{"formula": "AgZnMgF5", "sg": "Cmc21", "xc": "N12-SX", "remark": "doubtful: it includes the strain energy of another functional's geometry", "enthalpy of mixing ΔH_mix from the Cmcm end members Mg2AgF5 and Zn2AgF5 [meV per atom]": -0.774}